Relaxed structures from a DFT study of an Al vacancy near the interface of pseudomorphic Al0.5Ga0.5N on GaN(0001)

They can include metastable forms and reference structures, such as a clean host or a free molecule. Learned potentials proposed many of the starting structures, and made any amorphous part.

A periodic cell (Al39Ga120N160, charge +2, net moment 1 μB), relaxed in r2SCAN:
319
Lattice="12.7344 0 0 0 11.0283 0 0 0 25.6158" pbc="T T T"
N 0.002 1.84 0.729
N 3.181 1.839 0.686
N 6.367 1.84 0.732
N 9.549 1.838 0.684
N 1.59 4.595 0.683
N 4.776 4.598 0.732
N 7.956 4.595 0.686
N 11.145 4.596 0.729
N -0.001 7.352 0.682
N 3.184 7.355 0.729
N 6.363 7.353 0.686
N 9.552 7.354 0.731
N 1.593 10.112 0.73
N 4.771 10.11 0.685
N 7.959 10.112 0.731
N 11.141 10.109 0.683
Ga 4.768 0.917 1.344
Ga 11.136 0.917 1.341
Ga 3.177 3.674 1.344
Ga 9.545 3.674 1.341
Ga 1.586 6.431 1.342
Ga 7.951 6.431 1.342
Ga 6.359 9.188 1.343
Ga 12.728 9.188 1.341
Ga 1.596 0.923 1.355
Ga 7.962 0.923 1.354
Ga 0.005 3.68 1.354
Ga 6.371 3.68 1.356
Ga 4.778 6.438 1.356
Ga 11.148 6.437 1.352
Ga 3.187 9.194 1.355
Ga 9.554 9.195 1.353
N 1.585 0.916 3.313
N 4.764 0.915 3.307
N 7.95 0.918 3.312
N 11.132 0.915 3.303
N 3.174 3.672 3.307
N 6.36 3.674 3.314
N 9.541 3.673 3.304
N 12.73 3.674 3.311
N 1.584 6.428 3.306
N 4.768 6.431 3.315
N 7.947 6.43 3.305
N 11.137 6.431 3.31
N 3.178 9.187 3.314
N 6.355 9.187 3.306
N 9.543 9.189 3.31
N 12.725 9.185 3.303
Ga 3.175 1.835 3.941
Ga 6.356 1.835 3.938
Ga 9.541 1.835 3.937
Ga 12.724 1.835 3.933
Ga 1.585 4.591 3.941
Ga 4.766 4.591 3.94
Ga 7.951 4.593 3.939
Ga 11.134 4.591 3.934
Ga 3.175 7.348 3.94
Ga 9.541 7.348 3.932
Ga 12.728 7.348 3.938
Ga 6.359 7.351 3.941
Ga 1.582 10.103 3.935
Ga 4.767 10.107 3.942
Ga 7.948 10.106 3.935
Ga 11.134 10.106 3.936
N 3.166 1.831 5.907
N 6.346 1.833 5.907
N 9.532 1.831 5.901
N 12.717 1.831 5.9
N 1.581 4.585 5.908
N 4.759 4.587 5.909
N 7.943 4.589 5.904
N 11.131 4.585 5.9
N 3.17 7.346 5.91
N 6.35 7.348 5.907
N 9.536 7.344 5.896
N 12.724 7.341 5.902
N 1.577 10.099 5.901
N 4.758 10.106 5.909
N 7.939 10.103 5.902
N 11.128 10.101 5.899
Ga 1.571 0.908 6.517
Ga 4.756 0.914 6.533
Ga 7.938 0.913 6.527
Ga 11.124 0.911 6.521
Ga 3.17 3.666 6.533
Ga 6.352 3.67 6.531
Ga 9.537 3.67 6.521
Ga 12.721 3.668 6.528
Ga 1.579 6.422 6.53
Ga 4.761 6.425 6.533
Ga 7.944 6.429 6.524
Ga 11.127 6.424 6.521
Ga 3.168 9.184 6.532
Ga 6.348 9.186 6.531
Ga 9.532 9.182 6.52
Ga 12.718 9.179 6.522
N 1.558 0.9 8.487
N 4.741 0.917 8.512
N 7.924 0.913 8.499
N 11.115 0.907 8.487
N 3.167 3.652 8.512
N 6.346 3.668 8.508
N 9.533 3.668 8.487
N 12.724 3.662 8.505
N 1.579 6.411 8.502
N 4.755 6.417 8.508
N 7.937 6.429 8.49
N 11.123 6.42 8.488
N 3.163 9.184 8.51
N 6.334 9.188 8.504
N 9.522 9.18 8.486
N 12.711 9.171 8.489
Ga 3.132 1.811 9.114
Ga 6.336 1.831 9.124
Ga 9.523 1.831 9.104
Ga 12.705 1.818 9.11
Ga 1.583 4.576 9.127
Ga 4.753 4.58 9.127
Ga 7.946 4.593 9.108
Ga 11.125 4.582 9.11
Ga 3.163 7.342 9.12
Ga 6.349 7.347 9.118
Ga 9.532 7.342 9.109
Ga 12.717 7.332 9.109
Ga 1.559 10.096 9.112
Ga 4.751 10.112 9.13
Ga 7.934 10.1 9.114
Ga 11.116 10.094 9.101
N 3.079 1.783 11.119
N 6.307 1.834 11.119
N 9.509 1.831 11.069
N 12.688 1.809 11.085
N 1.61 4.553 11.125
N 4.74 4.565 11.123
N 7.949 4.598 11.073
N 11.133 4.572 11.079
N 3.163 7.346 11.092
N 9.535 7.337 11.076
N 12.727 7.314 11.074
N 6.341 7.357 11.088
N 1.545 10.083 11.088
N 4.739 10.146 11.128
N 7.924 10.102 11.083
N 11.112 10.086 11.062
Ga 7.924 0.91 11.695
Ga 11.085 0.89 11.69
Ga 4.691 0.962 11.71
Ga 3.18 3.59 11.71
Ga 12.719 3.649 11.692
Ga 6.371 3.685 11.7
Ga 9.535 3.666 11.703
Ga 1.583 6.404 11.714
Ga 4.754 6.428 11.699
Ga 7.941 6.436 11.708
Ga 11.126 6.411 11.696
Ga 12.686 9.147 11.693
Ga 3.149 9.186 11.697
Ga 6.333 9.2 11.717
Ga 9.52 9.175 11.693
Ga 1.488 0.859 11.781
N 0.069 3.612 13.648
N 9.544 9.199 13.649
N 7.953 0.944 13.656
N 11.069 0.867 13.657
N 6.442 3.733 13.657
N 9.529 3.655 13.674
N 1.59 6.33 13.689
N 7.913 6.444 13.679
N 11.177 6.417 13.653
N 4.785 6.457 13.661
N 12.665 9.123 13.661
N 6.262 9.244 13.691
N 3.157 9.257 13.655
N 4.556 1.179 13.837
N 3.301 3.369 13.837
Ga 0.013 1.726 14.191
Al 11.11 10.079 14.244
Ga 1.499 10.164 14.195
Al 9.545 1.839 14.255
Ga 6.433 1.93 14.313
Al 1.587 4.508 14.3
Ga 4.883 4.635 14.312
Al 8.001 4.633 14.265
Ga 11.161 4.562 14.269
Al 0.005 7.308 14.254
Ga 9.556 7.348 14.271
Ga 3.161 7.362 14.28
Al 6.354 7.391 14.26
Al 4.686 10.143 14.303
Ga 7.938 10.116 14.28
N 3.555 2.06 14.424
N 3.297 1.909 15.838
N 9.54 1.827 16.145
N 12.719 7.332 16.143
N 6.345 7.359 16.149
N 11.115 10.089 16.135
N 0.062 1.85 16.155
N 6.442 1.889 16.24
N 1.584 4.571 16.159
N 4.852 4.649 16.239
N 7.954 4.596 16.154
N 11.198 4.609 16.218
N 3.22 7.387 16.224
N 9.596 7.374 16.224
N 4.742 10.117 16.162
N 7.996 10.139 16.23
N 1.629 10.153 16.157
Al 1.588 0.916 16.702
Ga 4.856 0.918 16.784
Al 8.004 0.927 16.811
Ga 11.15 0.908 16.782
Al 0.018 3.672 16.783
Al 6.418 3.712 16.828
Ga 9.566 3.679 16.807
Ga 3.221 3.753 16.783
Ga 1.591 6.444 16.807
Ga 7.968 6.448 16.809
Al 11.16 6.436 16.795
Al 4.799 6.479 16.81
Al 3.184 9.209 16.786
Ga 6.377 9.198 16.812
Al 9.564 9.194 16.798
Ga 12.726 9.189 16.78
N 1.681 0.97 18.587
N 4.754 0.925 18.713
N 11.139 0.911 18.733
N 8.014 0.95 18.69
N 0.053 3.697 18.665
N 3.177 3.657 18.712
N 6.424 3.713 18.7
N 1.575 6.42 18.749
N 4.822 6.47 18.689
N 11.194 6.461 18.681
N 3.225 9.225 18.667
N 9.6 9.221 18.683
N 12.725 9.187 18.731
N 9.537 3.668 18.755
N 7.939 6.429 18.759
N 6.344 9.187 18.756
Al 3.201 1.85 19.321
Al 9.571 1.846 19.334
Ga 0.036 1.85 19.31
Ga 6.4 1.859 19.34
Al 1.599 4.597 19.319
Ga 4.806 4.617 19.34
Al 7.979 4.609 19.345
Ga 11.169 4.608 19.334
Al 0.01 7.36 19.328
Ga 3.2 7.371 19.337
Al 6.377 7.364 19.342
Ga 9.575 7.367 19.338
Ga 1.617 10.135 19.31
Al 4.778 10.118 19.322
Ga 7.984 10.122 19.342
Al 11.155 10.115 19.324
N 3.159 1.826 21.2
N 9.532 1.824 21.218
N 1.573 4.579 21.203
N 7.937 4.584 21.226
N 6.341 7.342 21.224
N 12.712 7.342 21.212
N 4.748 10.104 21.206
N 11.12 10.096 21.21
N 0.053 1.86 21.264
N 6.408 1.863 21.286
N 4.814 4.621 21.286
N 11.191 4.619 21.285
N 3.224 7.383 21.286
N 9.594 7.378 21.29
N 1.634 10.146 21.264
N 8.001 10.135 21.291
Al 1.61 0.931 21.865
Ga 4.776 0.923 21.87
Al 7.977 0.929 21.869
Ga 11.15 0.92 21.862
Al 0.02 3.683 21.86
Ga 3.185 3.678 21.869
Al 6.383 3.688 21.87
Ga 9.557 3.678 21.871
Ga 1.592 6.435 21.864
Al 4.788 6.447 21.87
Ga 7.961 6.438 21.874
Al 11.16 6.444 21.867
Ga 0.003 9.196 21.861
Al 3.196 9.207 21.861
Ga 6.366 9.196 21.869
Al 9.568 9.2 21.868
N 1.635 0.945 23.753
N 4.745 0.905 23.82
N 8 0.946 23.759
N 11.117 0.905 23.816
N 0.044 3.699 23.751
N 3.155 3.659 23.819
N 6.407 3.702 23.759
N 9.524 3.661 23.823
N 1.563 6.416 23.817
N 7.93 6.42 23.826
N 4.815 6.459 23.759
N 11.185 6.458 23.757
N 3.223 9.218 23.752
N 6.336 9.177 23.822
N 9.593 9.217 23.759
N 12.709 9.176 23.815
Ga 0.012 1.846 24.395
Al 3.185 1.841 24.405
Ga 6.378 1.846 24.398
Al 9.554 1.841 24.402
Al 1.593 4.597 24.402
Ga 4.785 4.603 24.398
Al 7.961 4.598 24.404
Ga 11.155 4.602 24.394
Al 0.003 7.355 24.4
Ga 3.192 7.361 24.394
Al 6.368 7.356 24.405
Ga 9.562 7.36 24.397
Ga 1.602 10.118 24.396
Al 4.775 10.113 24.404
Ga 7.969 10.117 24.396
Al 11.146 10.112 24.401

A periodic cell (Al39Ga120N160, charge +2, net moment 1 μB), relaxed in r2SCAN:
319
Lattice="12.7344 0 0 0 11.0283 0 0 0 25.6158" pbc="T T T"
N 0.003 1.84 0.731
N 3.182 1.838 0.686
N 6.368 1.84 0.73
N 9.549 1.837 0.684
N 1.591 4.595 0.686
N 4.776 4.597 0.73
N 7.956 4.594 0.683
N 11.145 4.596 0.731
N 0 7.353 0.686
N 3.185 7.355 0.73
N 6.364 7.352 0.683
N 9.552 7.354 0.731
N 1.595 10.112 0.731
N 4.773 10.11 0.684
N 7.96 10.111 0.729
N 11.142 10.109 0.685
Ga 4.77 0.916 1.344
Ga 11.139 0.917 1.342
Ga 3.178 3.674 1.344
Ga 9.546 3.674 1.341
Ga 1.588 6.431 1.345
Ga 7.953 6.431 1.341
Ga 6.362 9.187 1.341
Ga 12.731 9.188 1.344
Ga 1.598 0.923 1.357
Ga 7.965 0.923 1.353
Ga 0.006 3.68 1.356
Ga 6.372 3.68 1.354
Ga 4.78 6.437 1.355
Ga 11.149 6.437 1.354
Ga 3.189 9.194 1.356
Ga 9.557 9.194 1.353
N 1.602 0.918 3.314
N 4.78 0.915 3.306
N 7.969 0.918 3.31
N 11.151 0.916 3.305
N 0.01 3.675 3.314
N 3.188 3.672 3.307
N 6.374 3.675 3.311
N 9.556 3.673 3.304
N 1.598 6.429 3.308
N 4.782 6.431 3.313
N 7.963 6.43 3.303
N 11.153 6.432 3.312
N 0.008 9.188 3.307
N 3.192 9.188 3.314
N 6.372 9.186 3.303
N 9.561 9.19 3.311
Ga 0.009 1.836 3.939
Ga 3.193 1.836 3.941
Ga 6.375 1.836 3.934
Ga 9.562 1.836 3.937
Ga 1.601 4.593 3.944
Ga 4.78 4.591 3.937
Ga 7.966 4.593 3.937
Ga 11.15 4.592 3.936
Ga 3.19 7.35 3.942
Ga 6.374 7.349 3.938
Ga 9.558 7.349 3.932
Ga 0.01 7.351 3.942
Ga 1.6 10.107 3.94
Ga 4.784 10.105 3.94
Ga 7.966 10.105 3.933
Ga 11.153 10.108 3.94
N 0.02 1.834 5.907
N 3.2 1.832 5.907
N 6.383 1.833 5.899
N 9.57 1.832 5.9
N 1.607 4.589 5.911
N 4.784 4.587 5.905
N 7.97 4.588 5.9
N 11.159 4.59 5.902
N 0.017 7.35 5.907
N 3.195 7.349 5.911
N 6.377 7.344 5.903
N 9.564 7.346 5.896
N 1.609 10.108 5.909
N 4.789 10.101 5.904
N 7.972 10.102 5.897
N 11.162 10.105 5.904
Ga 1.611 0.916 6.535
Ga 4.795 0.911 6.52
Ga 7.977 0.912 6.519
Ga 11.163 0.915 6.528
Ga 0.014 3.671 6.533
Ga 3.197 3.667 6.534
Ga 6.378 3.67 6.526
Ga 9.565 3.671 6.52
Ga 1.605 6.426 6.534
Ga 4.787 6.424 6.529
Ga 7.973 6.427 6.52
Ga 11.156 6.43 6.524
Ga 0.019 9.188 6.532
Ga 3.198 9.187 6.536
Ga 6.382 9.182 6.525
Ga 9.567 9.184 6.519
N 1.626 0.919 8.515
N 4.807 0.905 8.486
N 7.986 0.909 8.486
N 11.177 0.915 8.497
N 0.019 3.669 8.509
N 3.199 3.654 8.512
N 6.377 3.667 8.499
N 9.568 3.67 8.485
N 1.61 6.419 8.507
N 4.786 6.415 8.503
N 7.976 6.424 8.484
N 11.163 6.431 8.492
N 0.031 9.189 8.505
N 3.203 9.189 8.517
N 6.386 9.177 8.493
N 9.576 9.182 8.486
Ga 0.029 1.832 9.129
Ga 3.236 1.815 9.122
Ga 6.394 1.823 9.107
Ga 9.579 1.833 9.102
Ga 1.613 4.582 9.127
Ga 4.783 4.578 9.126
Ga 7.976 4.587 9.104
Ga 11.154 4.593 9.11
Ga 0.019 7.348 9.117
Ga 3.2 7.343 9.119
Ga 6.385 7.335 9.108
Ga 9.566 7.344 9.108
Ga 1.613 10.115 9.134
Ga 4.807 10.107 9.12
Ga 7.983 10.096 9.103
Ga 11.165 10.103 9.111
N 0.055 1.832 11.123
N 3.29 1.789 11.123
N 6.415 1.82 11.071
N 9.596 1.833 11.066
N 1.625 4.568 11.119
N 4.758 4.556 11.124
N 7.971 4.581 11.068
N 11.151 4.596 11.078
N 3.196 7.346 11.092
N 6.376 7.319 11.074
N 9.561 7.34 11.075
N 0.027 7.357 11.087
N 1.623 10.146 11.137
N 4.819 10.101 11.1
N 7.986 10.087 11.068
N 11.173 10.105 11.077
Ga 8.011 0.898 11.677
Ga 11.173 0.909 11.703
Ga 1.677 0.967 11.714
Ga 3.186 3.595 11.714
Ga 6.387 3.657 11.683
Ga 9.56 3.667 11.7
Ga 12.73 3.684 11.704
Ga 1.607 6.425 11.709
Ga 4.782 6.409 11.699
Ga 7.974 6.413 11.703
Ga 11.156 6.438 11.696
Ga 0.026 9.199 11.713
Ga 3.215 9.189 11.687
Ga 6.407 9.153 11.688
Ga 9.58 9.178 11.691
Ga 4.887 0.884 11.821
N 8.023 0.904 13.632
N 6.368 3.629 13.643
N 3.247 9.232 13.649
N 9.614 9.199 13.649
N 11.137 0.905 13.678
N 9.506 3.65 13.67
N 12.708 3.728 13.661
N 1.57 6.405 13.685
N 4.776 6.373 13.665
N 7.928 6.38 13.674
N 11.181 6.477 13.654
N 6.375 9.109 13.662
N 0.031 9.232 13.691
N 1.784 1.207 13.81
N 2.992 3.401 13.829
Ga 6.321 1.725 14.157
Al 4.847 10.024 14.226
Al 9.545 1.837 14.253
Ga 12.653 1.922 14.31
Ga 4.791 4.516 14.304
Al 1.481 4.617 14.303
Al 7.942 4.561 14.253
Ga 11.09 4.631 14.278
Ga 3.188 7.336 14.279
Al 6.371 7.294 14.255
Ga 9.545 7.349 14.27
Al 0.006 7.378 14.261
Ga 1.663 10.129 14.311
Ga 7.992 10.085 14.256
Al 11.159 10.116 14.265
N 2.767 2.075 14.422
N 2.971 1.926 15.831
N 6.356 1.846 16.145
N 9.489 1.826 16.142
N 7.895 4.57 16.142
N 6.314 7.329 16.143
N 12.683 7.354 16.15
N 4.726 10.108 16.096
N 12.702 1.885 16.236
N 1.5 4.612 16.169
N 4.775 4.608 16.226
N 11.135 4.63 16.23
N 3.199 7.384 16.224
N 9.559 7.373 16.224
N 1.613 10.147 16.23
N 7.977 10.124 16.21
N 11.095 10.1 16.153
Ga 4.793 0.9 16.728
Al 1.5 0.926 16.758
Al 7.942 0.917 16.77
Ga 11.083 0.915 16.817
Al 6.352 3.669 16.779
Ga 9.514 3.677 16.806
Al 12.685 3.707 16.826
Ga 3.124 3.75 16.776
Al 4.765 6.448 16.799
Ga 7.937 6.423 16.802
Ga 1.555 6.468 16.82
Al 11.123 6.451 16.803
Al 3.176 9.203 16.795
Ga 6.367 9.177 16.793
Al 9.541 9.193 16.797
Ga 12.698 9.194 16.811
N 1.618 0.965 18.629
N 4.695 0.92 18.669
N 7.964 0.947 18.66
N 0.007 3.711 18.698
N 3.124 3.653 18.708
N 6.381 3.694 18.663
N 4.791 6.455 18.68
N 11.162 6.467 18.689
N 3.205 9.22 18.671
N 6.312 9.181 18.736
N 9.569 9.219 18.684
N 11.089 0.908 18.759
N 9.497 3.664 18.754
N 1.544 6.428 18.76
N 7.908 6.419 18.751
N 12.691 9.187 18.755
Al 3.152 1.847 19.318
Al 9.519 1.843 19.332
Ga 6.352 1.85 19.317
Ga 12.719 1.856 19.333
Al 1.561 4.603 19.332
Ga 4.768 4.601 19.324
Al 7.933 4.597 19.33
Ga 11.121 4.615 19.347
Ga 3.178 7.365 19.34
Al 6.346 7.354 19.33
Ga 9.54 7.364 19.34
Al 12.712 7.361 19.343
Ga 1.588 10.129 19.324
Al 4.75 10.116 19.313
Ga 7.95 10.122 19.33
Al 11.119 10.113 19.339
N 3.135 1.824 21.198
N 9.497 1.822 21.216
N 1.548 4.58 21.213
N 7.905 4.578 21.215
N 6.317 7.34 21.214
N 12.687 7.34 21.224
N 4.727 10.105 21.197
N 11.095 10.094 21.221
N 0.022 1.86 21.281
N 6.377 1.857 21.267
N 4.789 4.616 21.274
N 11.158 4.62 21.295
N 3.204 7.381 21.287
N 9.568 7.375 21.291
N 1.613 10.141 21.274
N 7.976 10.133 21.281
Al 1.585 0.929 21.867
Ga 4.751 0.921 21.867
Al 7.948 0.926 21.864
Ga 11.119 0.919 21.868
Ga 3.162 3.676 21.868
Al 6.356 3.682 21.862
Ga 9.525 3.676 21.87
Al 12.727 3.685 21.867
Ga 1.572 6.435 21.871
Al 4.768 6.441 21.865
Ga 7.935 6.433 21.868
Al 11.134 6.443 21.874
Al 3.179 9.204 21.862
Ga 6.344 9.193 21.863
Al 9.542 9.198 21.869
Ga 12.715 9.194 21.869
N 1.623 0.945 23.756
N 4.732 0.903 23.817
N 7.985 0.944 23.754
N 11.102 0.904 23.82
N 0.03 3.701 23.757
N 3.143 3.658 23.818
N 6.394 3.698 23.752
N 9.508 3.659 23.822
N 1.552 6.416 23.822
N 7.917 6.416 23.821
N 4.804 6.455 23.755
N 11.172 6.459 23.763
N 3.214 9.217 23.752
N 6.324 9.175 23.816
N 9.579 9.216 23.759
N 12.697 9.176 23.821
Ga -0.001 1.845 24.397
Al 3.174 1.84 24.406
Ga 6.365 1.844 24.396
Al 9.54 1.839 24.402
Al 1.583 4.596 24.405
Ga 4.774 4.601 24.396
Al 7.948 4.596 24.402
Ga 11.142 4.601 24.397
Ga 3.184 7.36 24.395
Al 6.357 7.353 24.401
Ga 9.549 7.359 24.397
Al 12.727 7.355 24.405
Ga 1.593 10.117 24.397
Al 4.766 10.111 24.403
Ga 7.957 10.116 24.395
Al 11.134 10.111 24.403

A periodic cell (Al39Ga120N160, charge +3), relaxed in r2SCAN:
319
Lattice="12.7344 0 0 0 11.0283 0 0 0 25.6158" pbc="T T T"
N 0.005 1.841 0.736
N 3.182 1.839 0.691
N 6.369 1.841 0.734
N 9.551 1.839 0.689
N 1.592 4.596 0.689
N 4.778 4.599 0.735
N 7.959 4.597 0.688
N 11.148 4.598 0.735
N 0.001 7.355 0.689
N 3.187 7.357 0.733
N 6.366 7.354 0.688
N 9.554 7.356 0.736
N 1.595 10.114 0.737
N 4.774 10.112 0.689
N 7.961 10.113 0.734
N 11.144 10.111 0.69
Ga 4.771 0.918 1.343
Ga 11.138 0.919 1.343
Ga 3.18 3.675 1.343
Ga 9.546 3.676 1.34
Ga 1.588 6.433 1.34
Ga 7.954 6.432 1.341
Ga 6.362 9.189 1.341
Ga 12.731 9.19 1.343
Ga 1.598 0.924 1.358
Ga 7.965 0.924 1.352
Ga 0.007 3.681 1.355
Ga 6.374 3.682 1.353
Ga 4.782 6.439 1.353
Ga 11.149 6.439 1.353
Ga 3.19 9.195 1.356
Ga 9.556 9.196 1.353
N 1.589 0.919 3.321
N 4.769 0.918 3.309
N 7.956 0.919 3.311
N 11.137 0.919 3.309
N 3.179 3.674 3.309
N 6.366 3.677 3.311
N 9.544 3.675 3.304
N 12.733 3.676 3.316
N 1.588 6.432 3.304
N 4.774 6.434 3.313
N 7.952 6.432 3.305
N 11.141 6.434 3.312
N 3.181 9.19 3.317
N 6.361 9.189 3.304
N 9.547 9.191 3.312
N 12.73 9.188 3.309
Ga 3.181 1.838 3.936
Ga 6.364 1.839 3.928
Ga 9.544 1.839 3.931
Ga 12.728 1.837 3.932
Ga 1.589 4.596 3.93
Ga 4.774 4.595 3.928
Ga 7.955 4.596 3.934
Ga 11.136 4.594 3.927
Ga 3.18 7.349 3.931
Ga 12.732 7.349 3.931
Ga 6.364 7.353 3.935
Ga 9.544 7.351 3.928
Ga 1.587 10.106 3.933
Ga 4.774 10.108 3.931
Ga 7.952 10.109 3.93
Ga 11.137 10.108 3.93
N 3.174 1.834 5.914
N 6.358 1.838 5.897
N 9.537 1.836 5.899
N 12.724 1.835 5.912
N 1.585 4.594 5.899
N 4.771 4.593 5.898
N 7.948 4.593 5.902
N 11.132 4.591 5.897
N 3.177 7.345 5.904
N 9.54 7.349 5.896
N 12.728 7.344 5.9
N 6.358 7.351 5.903
N 1.584 10.103 5.914
N 4.769 10.105 5.9
N 7.946 10.108 5.9
N 11.131 10.104 5.898
Ga 1.58 0.914 6.511
Ga 4.776 0.913 6.506
Ga 7.944 0.916 6.518
Ga 11.121 0.912 6.504
Ga 3.179 3.683 6.506
Ga 6.359 3.673 6.522
Ga 9.539 3.674 6.514
Ga 12.725 3.683 6.508
Ga 1.585 6.428 6.519
Ga 4.771 6.427 6.522
Ga 7.949 6.431 6.517
Ga 11.129 6.43 6.512
Ga 3.185 9.181 6.511
Ga 6.358 9.187 6.522
Ga 9.535 9.185 6.513
Ga 12.717 9.179 6.505
N 1.572 0.909 8.533
N 4.771 0.911 8.482
N 7.934 0.915 8.495
N 11.111 0.908 8.482
N 3.177 3.68 8.482
N 6.352 3.669 8.502
N 9.536 3.671 8.485
N 12.726 3.684 8.493
N 1.585 6.419 8.497
N 4.768 6.421 8.5
N 7.943 6.432 8.486
N 11.126 6.428 8.486
N 3.185 9.177 8.497
N 6.346 9.189 8.498
N 9.53 9.186 8.485
N 12.71 9.17 8.483
Ga 3.202 1.851 9.036
Ga 12.677 1.851 9.042
Ga 1.575 10.056 9.044
Ga 6.35 1.835 9.12
Ga 9.519 1.838 9.099
Ga 1.594 4.585 9.114
Ga 4.767 4.588 9.121
Ga 7.947 4.597 9.102
Ga 11.119 4.595 9.098
Ga 3.178 7.333 9.108
Ga 9.532 7.348 9.102
Ga 12.721 7.328 9.099
Ga 6.357 7.351 9.111
Ga 4.769 10.115 9.118
Ga 7.94 10.104 9.108
Ga 11.118 10.096 9.093
N 3.16 1.828 11.049
N 6.316 1.832 11.109
N 9.518 1.834 11.072
N 12.685 1.834 11.079
N 1.611 4.558 11.111
N 4.745 4.566 11.111
N 7.949 4.6 11.07
N 11.13 4.583 11.073
N 0 7.325 11.074
N 3.172 7.339 11.084
N 9.535 7.348 11.072
N 6.347 7.358 11.083
N 1.567 10.071 11.083
N 4.75 10.144 11.114
N 7.933 10.106 11.08
N 11.126 10.096 11.068
Ga 1.558 0.901 11.259
Ga 7.921 0.913 11.694
Ga 11.089 0.896 11.674
Ga 4.714 0.951 11.744
Ga 3.185 3.612 11.743
Ga 6.37 3.681 11.701
Ga 9.53 3.674 11.698
Ga 12.721 3.684 11.672
Ga 1.591 6.407 11.706
Ga 4.77 6.418 11.695
Ga 7.943 6.437 11.706
Ga 11.121 6.425 11.679
Ga 3.185 9.171 11.677
Ga 6.343 9.196 11.714
Ga 9.521 9.182 11.692
Ga 12.694 9.155 11.675
N 0.039 3.679 13.636
N 11.158 6.445 13.64
N 3.205 9.201 13.641
N 7.925 0.941 13.655
N 11.068 0.88 13.657
N 6.438 3.72 13.653
N 9.52 3.657 13.675
N 1.587 6.332 13.686
N 4.804 6.417 13.656
N 7.917 6.443 13.677
N 12.676 9.13 13.659
N 6.27 9.23 13.687
N 9.558 9.218 13.65
N 4.562 1.115 13.808
N 3.253 3.404 13.806
Al 9.473 1.844 14.261
N 3.291 1.9 14.323
Ga 6.36 1.912 14.311
Al 1.613 4.5 14.298
Ga 4.846 4.568 14.311
Al 7.976 4.629 14.268
Ga 11.105 4.626 14.279
Ga 3.207 7.283 14.288
Al 12.725 7.267 14.26
Al 6.353 7.376 14.264
Ga 9.536 7.367 14.277
Ga 7.93 10.116 14.283
Al 11.111 10.086 14.27
Al 4.71 10.159 14.301
Ga 12.409 1.995 14.358
Ga 1.572 9.747 14.362
N 3.237 1.871 15.877
N 9.536 1.824 16.146
N 12.718 7.333 16.143
N 11.115 10.09 16.149
N 0.042 1.859 16.19
N 6.434 1.885 16.242
N 1.581 4.569 16.16
N 4.847 4.638 16.242
N 7.951 4.594 16.155
N 11.193 4.614 16.221
N 3.223 7.381 16.226
N 6.343 7.355 16.151
N 9.593 7.377 16.226
N 1.63 10.134 16.193
N 4.741 10.113 16.162
N 7.994 10.138 16.23
Al 1.629 0.941 16.694
Ga 4.824 0.936 16.773
Al 7.984 0.927 16.818
Ga 11.117 0.893 16.833
Al 0.022 3.708 16.824
Ga 3.225 3.712 16.772
Al 6.411 3.705 16.83
Ga 9.554 3.681 16.821
Ga 1.597 6.435 16.82
Ga 7.961 6.445 16.817
Al 11.151 6.442 16.811
Al 4.805 6.459 16.818
Al 3.222 9.194 16.826
Ga 6.374 9.196 16.818
Al 9.551 9.193 16.811
Ga 12.698 9.175 16.832
N 1.67 0.965 18.585
N 4.748 0.922 18.713
N 8.012 0.949 18.695
N 0.049 3.701 18.686
N 3.171 3.653 18.712
N 6.423 3.711 18.702
N 4.821 6.467 18.695
N 11.193 6.462 18.689
N 3.227 9.22 18.688
N 9.599 9.22 18.69
N 11.132 0.908 18.758
N 9.535 3.666 18.761
N 1.574 6.419 18.756
N 7.938 6.428 18.762
N 6.344 9.186 18.759
N 12.719 9.183 18.756
Ga 0.038 1.848 19.327
Al 3.198 1.847 19.325
Ga 6.392 1.857 19.343
Al 1.606 4.595 19.333
Ga 4.802 4.61 19.343
Al 0.009 7.352 19.349
Al 6.375 7.362 19.35
Ga 1.617 10.138 19.326
Al 4.782 10.123 19.334
Al 9.559 1.848 19.352
Al 7.972 4.608 19.353
Ga 11.162 4.609 19.354
Ga 3.203 7.363 19.355
Ga 9.57 7.366 19.352
Ga 7.979 10.123 19.353
Al 11.146 10.111 19.352
N 3.156 1.824 21.203
N 9.529 1.825 21.229
N 1.573 4.579 21.212
N 7.936 4.583 21.231
N 6.34 7.341 21.229
N 12.711 7.34 21.226
N 4.748 10.104 21.213
N 11.118 10.095 21.227
N 0.051 1.859 21.273
N 6.405 1.862 21.288
N 4.813 4.619 21.288
N 11.188 4.62 21.296
N 3.223 7.381 21.296
N 9.594 7.377 21.298
N 1.633 10.146 21.273
N 8 10.134 21.298
Al 1.61 0.931 21.875
Ga 4.774 0.923 21.876
Al 7.973 0.929 21.877
Ga 11.148 0.921 21.876
Al 0.02 3.684 21.87
Ga 3.185 3.675 21.876
Al 6.382 3.686 21.874
Ga 9.553 3.678 21.883
Ga 1.593 6.432 21.878
Al 4.789 6.444 21.877
Ga 7.959 6.437 21.882
Al 11.158 6.444 21.88
Ga 0.003 9.194 21.875
Al 3.198 9.206 21.869
Ga 6.365 9.194 21.877
Al 9.565 9.199 21.881
N 1.635 0.945 23.761
N 4.745 0.906 23.824
N 8 0.946 23.765
N 11.118 0.906 23.825
N 0.044 3.699 23.759
N 3.155 3.659 23.824
N 6.408 3.702 23.763
N 9.524 3.662 23.83
N 1.564 6.416 23.826
N 7.931 6.42 23.83
N 4.816 6.458 23.764
N 11.186 6.459 23.767
N 3.223 9.219 23.758
N 6.336 9.177 23.827
N 9.593 9.217 23.767
N 12.71 9.177 23.825
Ga 0.013 1.846 24.402
Al 3.186 1.841 24.41
Ga 6.378 1.847 24.4
Al 9.554 1.841 24.408
Al 1.595 4.596 24.408
Ga 4.786 4.603 24.401
Al 7.961 4.599 24.408
Ga 11.156 4.602 24.4
Al 0.004 7.355 24.407
Ga 3.194 7.362 24.398
Al 6.369 7.356 24.408
Ga 9.562 7.36 24.403
Ga 1.604 10.118 24.402
Al 4.776 10.113 24.408
Ga 7.969 10.118 24.4
Al 11.147 10.113 24.408
